{"compound": "amorphous InGaZnO4 (cooled at 3 K/ps)", "system": "O atom (bonded to 1 In, 2 Ga and 1 Zn; 2.66 Å from the defect) at an O vacancy (charge 0; the missing O was bonded to 1 In, 1 Ga and 1 Zn; nearest metals In at 1.7 Å, Zn at 2.0 Å, Ga at 2.1 Å, Zn at 2.8 Å and Ga at 3.1 Å)", "method": "LAK on r2SCAN geometries", "remark": "such values missed their lab check; a learned potential made the glass; it may ionize in a larger cell", "¹⁷O quadrupolar coupling constant C_Q [MHz]": -4.21}